Formula, Symmetry, Functional, Remark, Energy of mixing from Ag5Cu and Li5Cu in the Amm2 structure [meV/atom]
Li3Ag2Cu, #38, r2SCAN, doubtful: the cell and its end members may not have kept one structure, -122.6